Within rigid-ion Morse (force field), strontium orthostannate (Cmce) ((100) in-plane biaxial strain of -3%) (remark: doubtful) is found to have an energy relative to the unstrained cell of 19.70 meV/atom and a mean in-plane stress, positive in tension of -7.368 GPa. Within MEAM (force field), 27R-silicon carbide (+3% axial strain in the [1-100] direction) is found to have an energy relative to the unstrained cell of 10.40 meV/atom and a uniaxial stress, positive in tension of 10.81 GPa. InGa2P3 (I-4m2) (+2.4% biaxial strain in the (001) plane, other dimensions held) was studied in GGA-PBEsol, where its energy relative to the unstrained cell equals 12.44 meV/atom and its mean in-plane stress, positive in tension equals 3.747 GPa. Within r2SCAN+rVV10, the strontium magnesium tin nitride SrMg3SnN4 (Cm) ((001) in-plane biaxial strain of +1.5%) is found to have an energy relative to the unstrained cell of 3.282 meV/atom and a mean in-plane stress, positive in tension of 2.407 GPa. CaAlGa3O7 (P1) (+2% uniaxial strain along [010], other dimensions held) was studied in CHGNet 0.3.0 (machine-learned potential), where its energy relative to the unstrained cell equals 2.057 meV/atom and its uniaxial stress, positive in tension equals 2.369 GPa. ordered Mg0.25Cd0.25Zn0.5Se0.5S0.5 (C2) ((001) in-plane biaxial strain of -2.25%) was studied in GGA-PBEsol, where its energy relative to the unstrained cell equals 5.994 meV/atom and its mean in-plane stress, positive in tension equals -1.865 GPa. Within r²SCAN, ordered Ge0.5Si0.5C (P-4m2) (+3% biaxial strain in (001), no Poisson relaxation) is found to have an energy relative to the unstrained cell of 29.05 meV/atom and a mean in-plane stress, positive in tension of 13.29 GPa. Within GGA-PBEsol, the strontium aluminum carbide SrAl2C2 (P-3m1) ((0001) in-plane biaxial strain of +1.6%) is found to have an energy relative to the unstrained cell of 6.210 meV/atom and a mean in-plane stress, positive in tension of 4.480 GPa. Within PET-MAD-S 1.6 (machine-learned potential), Ti4Ta4CrMo intermetallic (P-1) (-3.6% biaxial strain in (001), no Poisson relaxation) is found to have an energy relative to the unstrained cell of 43.97 meV/atom and a mean in-plane stress, positive in tension of -12.42 GPa. Within GGA-PBEsol, the rubidium lithium rhodium bromide Rb2LiRhBr6 (P-3m1) (ε = +3% along [11-20], all other strain components zero) is found to have an energy relative to the unstrained cell of 1.949 meV/atom and a uniaxial stress, positive in tension of 0.663 GPa. Ga2AlN3 (I-4m2) (-2.25% biaxial strain in the (110) plane) was studied in SevenNet-0 (machine-learned potential), where its energy relative to the unstrained cell equals 8.600 meV/atom and its mean in-plane stress, positive in tension equals -5.518 GPa. ordered Ba0.8Ca0.2Te (I4/mmm) ((110) in-plane biaxial strain of +1.6%) was studied in rev-vdW-DF2, where its energy relative to the unstrained cell equals 5.596 meV/atom and its mean in-plane stress, positive in tension equals 1.295 GPa. RuAl2 intermetallic (Fddd) (+0.75% axial strain in the [010] direction) was studied in LAK, where its energy relative to the unstrained cell equals 0.731 meV/atom and its uniaxial stress, positive in tension equals 2.261 GPa. Within PET-MAD-S 1.6 (machine-learned potential), ordered Ba0.5Sr0.5AlGaO4 (P-3) ((0001) in-plane biaxial strain of +0.5%) is found to have an energy relative to the unstrained cell of 0.516 meV/atom and a mean in-plane stress, positive in tension of 1.175 GPa. hafnon (hafnium silicate) ((110) in-plane biaxial strain of -2%) was studied in LDA, where its energy relative to the unstrained cell equals 10.09 meV/atom and its mean in-plane stress, positive in tension equals -7.441 GPa. 1T-SnSSe (ε = +3% along [11-20], all other strain components zero) was studied in LDA, where its energy relative to the unstrained cell equals 6.821 meV/atom and its uniaxial stress, positive in tension equals 3.258 GPa. Within PET-MAD-S 1.6 (machine-learned potential), zinc-blende ZnS (+2% axial strain in the [110] direction) is found to have an energy relative to the unstrained cell of 1.988 meV/atom and a uniaxial stress, positive in tension of 1.719 GPa. copper ((110) in-plane biaxial strain of +0.5%) was studied in PET-OMat-S (machine-learned potential), where its energy relative to the unstrained cell equals 0.444 meV/atom and its mean in-plane stress, positive in tension equals 1.204 GPa. Within PET-OMat-S (machine-learned potential), TaCr2Mn intermetallic (F-43m) ((111) in-plane biaxial strain of +1.2%) is found to have an energy relative to the unstrained cell of 3.572 meV/atom and a mean in-plane stress, positive in tension of 3.725 GPa. Within r2SCAN+D3(BJ), rhombohedral perovskite lanthanum gallate (+3.6% axial strain in the [1-100] direction) is found to have an energy relative to the unstrained cell of 11.08 meV/atom and a uniaxial stress, positive in tension of 8.389 GPa. Within Stillinger-Weber (force field), ordered ZnSe0.5Te0.5 (P-4m2) (ε = +1.5% along [001], all other strain components zero) is found to have an energy relative to the unstrained cell of 1.807 meV/atom and a uniaxial stress, positive in tension of 1.492 GPa. the rubidium sodium indium iodide Rb2NaInI4 (P2/m) ((100) in-plane biaxial strain of -1.5%) was studied in r²SCAN, where its energy relative to the unstrained cell equals 1.002 meV/atom and its mean in-plane stress, positive in tension equals -0.244 GPa. Within MS1, RbK2H2F (I4/mmm) ((001) in-plane biaxial strain of +0.75%) is found to have an energy relative to the unstrained cell of 0.209 meV/atom and a mean in-plane stress, positive in tension of 0.314 GPa. GaCl (C2/m) (+1.2% shear strain between [100] and [010]) was studied in r2SCAN+D3(BJ), where its energy relative to the unstrained cell equals 0.183 meV/atom and its shear stress equals 0.178 GPa.